Calculated properties

Crystal, Theory, Remark, "Defect segregation energy, E_seg, from the RhAl bulk to the boundary (negative for attraction) [eV]"
diffusion of the pair of substitutional Cl and a vacancy on Al sites along the Σ3 (111)[1-10] symmetric tilt grain boundary in CsCl-type RhAl, PBEsol, not checked against measurements, -1.75